Simulation summary

wurtzite AlN in P63mc, Hf on Al's site next to S on N's site, charge 0, spin 1, about C3v symmetry, nucleus: Al with 4 N at 1.89 to 1.93 Å, 4.39 Å from the atom with the most spin / r²SCAN on HSE06 geometries (remark: the isotropic part lacks core polarization) / isotropic ²⁷Al hyperfine coupling a: -1.47 MHz / axial ²⁷Al hyperfine coupling b (A∥ = a + 2b): -0.08 MHz
θ-alumina, N_O-V_Al pair, charge -2, spin 1, on the Al site with 4 O at a mean 1.77 Å and the O site with 3 Al at a mean 1.83 Å, about Cs symmetry, nucleus: Al with 4 O at 1.75 to 1.81 Å, 4.05 Å from the atom with the most spin / r²SCAN on HSE06 geometries (remark: the isotropic part lacks core polarization) / isotropic ²⁷Al hyperfine coupling a: 5.82 MHz / axial ²⁷Al hyperfine coupling b (A∥ = a + 2b): 0.79 MHz